DFT results

Compound & Space group & Functional & Mixing energy relative to MgCuVO$_{4}$ and MgLiVO$_{4}$ in the Cmcm structure [meV per atom] \\
\hline
V2CuLiMg2O8 & Amm2, no. 38 & MS0 & 0.880 \\